MgO (space group Fm-3m), Li on Mg's site next to Na on Mg's site, charge -1, spin 1/2, about Cs symmetry, nucleus: Mg with 6 O at 2.03 to 2.12 Å, 2.11 Å from the atom with the most spin by HSE06 (remark: HSE06, which gave the structure, may spread the hole too far; the isotropic part lacks core polarization) → A_iso(²⁵Mg) 4.91 MHz, anisotropic ²⁵Mg hyperfine coupling constant b (A∥ = a + 2b) -0.64 MHz